amorphous indium gallium zinc oxide with an atomic ratio of In:Ga:Zn = 4:1:1, O atom (bonded to 4 In; to 3 In without the defect; 3.28 Å from the defect) at an O vacancy (charge 0; the missing O was bonded to 4 In; nearest metals In at 1.8 Å, In at 2.1 Å, In at 2.2 Å, In at 2.8 Å and In at 3.5 Å)
functional: LAK on r²SCAN geometries
remark: such values missed their lab check; a learned potential made the glass; includes a lasting rearrangement of the glass
oxygen-17 quadrupolar coupling C_Q: -2.01 MHz

amorphous indium gallium oxide with an atomic In:Ga ratio of 1:2, O atom (bonded to 2 In and 1 Ga at 1.82 to 2.17 Å), melt-quench model no. 3, without defects
functional: LAK on r²SCAN geometries
remark: such values missed their lab check; a learned potential made the glass
oxygen-17 quadrupolar coupling C_Q: 4.00 MHz

amorphous indium gallium zinc oxide with an atomic ratio of In:Ga:Zn = 1:3:6, O atom (bonded to 1 Ga and 3 Zn; 3.33 Å from the defect) at interstitial H (charge +1; as a hydroxyl; nearest metals Zn at 2.2 Å, Zn at 2.4 Å, Ga at 2.4 Å, In at 2.7 Å and Zn at 2.8 Å)
functional: LAK on r²SCAN geometries
remark: such values missed their lab check; a learned potential made the glass
oxygen-17 quadrupolar coupling C_Q: -2.36 MHz

amorphous gallium zinc oxide with an atomic Ga:Zn ratio of 1:5, O atom (bonded to 4 Zn; 3.41 Å from the defect) at an O vacancy (charge 0; the missing O was bonded to 4 Zn; nearest metals Zn at 1.5 Å, Zn at 1.7 Å, Zn at 2.4 Å, Zn at 2.9 Å and Zn at 3.0 Å)
functional: LAK on r²SCAN geometries
remark: such values missed their lab check; a learned potential made the glass; includes a lasting rearrangement of the glass
oxygen-17 quadrupolar coupling C_Q: 2.21 MHz

amorphous Ga2O3, O atom (bonded to 3 Ga; 3.33 Å from the defect) (the lower in coupling of 2 such) at an O vacancy holding one H (charge +1; as H on metal; the missing O was bonded to 3 Ga; nearest metals Ga at 1.8 Å, Ga at 2.1 Å, Ga at 2.4 Å, Ga at 3.2 Å and Ga at 3.5 Å)
functional: r2SCAN
remark: such values missed their lab check; a learned potential made the glass
oxygen-17 quadrupolar coupling C_Q: 4.54 MHz
asymmetry η_Q of the quadrupole coupling tensor: 0.37

amorphous gallium zinc oxide with an atomic Ga:Zn ratio of 1:2, O atom (bonded to 1 Ga and 2 Zn; 3.75 Å from the defect) at an O vacancy (charge +2; the missing O was bonded to 3 Zn; nearest metals Zn at 2.1 Å, Zn at 2.7 Å, Zn at 2.7 Å, Ga at 3.2 Å and Zn at 3.3 Å)
functional: HSE06 on r²SCAN geometries
remark: such values missed their lab check; a learned potential made the glass; includes a lasting rearrangement of the glass
oxygen-17 quadrupolar coupling C_Q: 5.00 MHz

amorphous In-Ga-Zn oxide (In:Ga:Zn = 1:2:1), O atom (bonded to 3 In and 1 Zn; 3.30 Å from the defect) at an O vacancy with one H 2.3 Å away (charge -1; as H on metal; the missing O was bonded to 1 In, 2 Ga and 1 Zn; the metals nearest to the vacant site are Ga at 1.6 Å, In at 1.7 Å, Ga at 2.5 Å, Zn at 2.6 Å and In at 3.7 Å)
functional: r2SCAN
remark: such values missed their lab check; a learned potential made the glass; metals trap two of the electrons, and in HSE06 such forms are almost never as stable as charge +1
oxygen-17 quadrupolar coupling C_Q: -3.30 MHz
asymmetry η_Q of the quadrupole coupling tensor: 0.11

amorphous indium gallium zinc oxide with an atomic ratio of In:Ga:Zn = 3:2:1, O atom (of a hydroxyl; neighbours Zn at 2.20 Å (which has 4 O), In at 2.24 Å (6 O), In at 2.26 Å (5 O); H at 0.968 Å; 0.97 Å from the defect) at interstitial H (charge -1; as a hydroxyl; nearest metals In at 2.6 Å, Zn at 2.6 Å, In at 2.7 Å, Ga at 2.8 Å and Ga at 3.0 Å)
functional: r2SCAN
remark: such values missed their lab check; a learned potential made the glass; it may ionize in a larger cell; metals trap two of the electrons, and in HSE06 such forms are almost never as stable as charge +1
oxygen-17 quadrupolar coupling C_Q: -7.07 MHz
asymmetry η_Q of the quadrupole coupling tensor: 0.41

amorphous indium gallium oxide with an atomic In:Ga ratio of 1:1, O atom (bonded to 2 In and 1 Ga; 3.86 Å from the defect) at an O vacancy holding one H (charge -1; as H on metal; the missing O was bonded to 3 In and 1 Ga; nearest metals Ga at 1.7 Å, In at 2.0 Å, In at 2.4 Å, In at 2.7 Å and In at 2.9 Å)
functional: HSE06 on r²SCAN geometries
remark: such values missed their lab check; a learned potential made the glass; the structure isn't a minimum in HSE06; it may ionize in a larger cell; metals trap two of the electrons, and in HSE06 such forms are almost never as stable as charge +1
oxygen-17 quadrupolar coupling C_Q: 4.90 MHz

amorphous indium zinc oxide with an atomic In:Zn ratio of 1:2, O atom (bonded to 2 In and 2 Zn at 1.90 to 2.17 Å), melt-quench model no. 4, without defects
functional: r²SCAN with semicore states
remark: such values missed their lab check; a learned potential made the glass
oxygen-17 quadrupolar coupling C_Q: -2.05 MHz

amorphous gallium zinc oxide with an atomic Ga:Zn ratio of 2:1, O atom (bonded to 1 Ga and 2 Zn; 3.09 Å from the defect) at interstitial H (charge -1; as a hydroxyl; nearest metals Ga at 2.4 Å, Ga at 2.4 Å, Ga at 2.6 Å, Ga at 2.9 Å and Ga at 3.0 Å)
functional: r2SCAN
remark: such values missed their lab check; a learned potential made the glass; metals trap two of the electrons; includes a lasting rearrangement of the glass
oxygen-17 quadrupolar coupling C_Q: 5.16 MHz
asymmetry η_Q of the quadrupole coupling tensor: 0.78

amorphous gallium zinc oxide with an atomic Ga:Zn ratio of 5:1, O atom (bonded to 2 Ga and 1 Zn; 3.00 Å from the defect) at an O vacancy (charge 0; the missing O was bonded to 2 Ga and 1 Zn; nearest metals Ga at 1.3 Å, Zn at 1.8 Å, Ga at 2.4 Å, Ga at 2.9 Å and Zn at 3.5 Å)
functional: HSE06 on r²SCAN geometries
remark: such values missed their lab check; a learned potential made the glass
oxygen-17 quadrupolar coupling C_Q: 5.42 MHz

amorphous indium gallium zinc oxide with an atomic ratio of In:Ga:Zn = 2:1:2, O atom (bonded to 4 Zn; 3.50 Å from the defect) at an O vacancy holding one H (charge +1; as H on metal; the missing O was bonded to 1 Ga and 3 Zn; nearest metals Zn at 2.0 Å, Zn at 2.2 Å, Ga at 2.3 Å, Zn at 2.7 Å and Zn at 3.3 Å)
functional: LAK on r²SCAN geometries
remark: such values missed their lab check; a learned potential made the glass
oxygen-17 quadrupolar coupling C_Q: -2.09 MHz

amorphous indium gallium oxide with an atomic In:Ga ratio of 2:1, O atom (bonded to 4 In at 2.07 to 2.32 Å), melt-quench model no. 4, without defects
functional: r²SCAN with semicore states
remark: such values missed their lab check; a learned potential made the glass
oxygen-17 quadrupolar coupling C_Q: -2.53 MHz

amorphous indium zinc oxide with an atomic In:Zn ratio of 5:1, O atom (bonded to 3 In; 3.74 Å from the defect) at interstitial H (charge +1; as a hydroxyl; nearest metals In at 2.5 Å, In at 2.6 Å, In at 2.7 Å, In at 2.8 Å and Zn at 2.9 Å)
functional: LAK on r²SCAN geometries
remark: such values missed their lab check; a learned potential made the glass
oxygen-17 quadrupolar coupling C_Q: 5.34 MHz

In2O3 with an amorphous structure, O atom (bonded to 4 In; 3.62 Å from the defect) at interstitial H (charge -1; as a hydroxyl; nearest metals In at 2.6 Å, In at 2.7 Å, In at 2.8 Å, In at 2.8 Å and In at 2.9 Å)
functional: r2SCAN
remark: such values missed their lab check; a learned potential made the glass; metals trap two of the electrons, and in HSE06 such forms are almost never as stable as charge +1; includes a lasting rearrangement of the glass
oxygen-17 quadrupolar coupling C_Q: -1.83 MHz
asymmetry η_Q of the quadrupole coupling tensor: 0.36